Calculated properties

monoclinic MnLaBaTe$_{4}$ in P2$_{1}$/m, no. 11
functional: r2SCAN+rVV10
formation energy per atom: -1.44 eV per atom

PtTiS4 in P2/m
functional: r2SCAN+rVV10
atomization energy per atom with SOC: 4.68 eV per atom

orthorhombic Sn$_{2}$RhMg$_{8}$ in Immm, no. 71
functional: r2SCAN
bare plasma frequency ω$_{pl}$: 3.95 eV
rms Fermi velocity ⟨v_F²⟩^(1/2): 6.21 ×10⁵ m/s
ρ$_{0λ}$ product: 21.6 ×10⁻¹⁶ Ω m²
minimum plasma frequency: 3.60 eV
largest principal value of ω$_{p}$: 4.52 eV
resistivity scaling figure of merit ρλ for the best axis: 17.4 ×10⁻¹⁶ Ω m²

monoclinic CsBaSiO$_{4}$H in P2$_{1}$, no. 4
functional: r2SCAN shifted to the HSE06 gap
lowest photon energy with direct absorption coefficient α$_{dir}$ ≥ 1 μm⁻¹: 6.16 eV
calculated absorption onset energy minus bandgap: 0.82 eV
lowest photon energy with direct absorption coefficient α$_{dir}$ ≥ 10 μm⁻¹: 6.90 eV
coefficient of direct absorption for 589 nm light: 0.00 per μm
limiting efficiency of a 0.5-micrometre-thick solar cell based on the direct absorption spectrum: 0.0 %